According to r2SCAN+rVV10, the band of the bend of OH bonded to Si (mixed with the Si-O stretch of OH bonded to Si; motion of the slab's own bonds; the higher in wavenumber of 2 such; one mode per cell) at the reacting site before the step O-H* + O-Hf(NEtMe)3* → (O)2Hf(NEtMe)2* + HNEtMe (earlier: Hf(NEtMe)4 binds at O-H and loses NEtMe as HNEtMe) on OH-terminated amorphous SiO₂ (4.1 OH nm⁻²) (A_cell = 1.5 nm²) (remark: one small patch, and a learned potential made the glass) has a relative contribution of the named vibration to the band of 54 %. According to r2SCAN, an O atom (neighbours Zn at 1.88 Å (which has 4 O), Zn at 1.93 Å (4 O), In at 2.01 Å (5 O); 2.99 Å from the defect) at an O vacancy holding one H (charge +1; as H on metal; the missing O was bonded to 2 In and 2 Zn; nearest metals In at 2.2 Å, Zn at 2.3 Å, Zn at 3.2 Å, In at 3.3 Å and Ga at 3.5 Å) in a-InGaZnO₄ (low density, 5.24 g/cc) (remark: not checked against measurements; a learned potential made the glass; includes a lasting rearrangement of the glass; without the cell's charged background, about 0.2 eV higher per unit of positive charge; with the core hole its sign may differ) has an initial-state O 1s core-level binding energy shift relative to the O average in the defect-free film of -0.55 eV and a ΔEB(O 1s, initial state) with respect to the same site in the defect-free cell of -0.88 eV.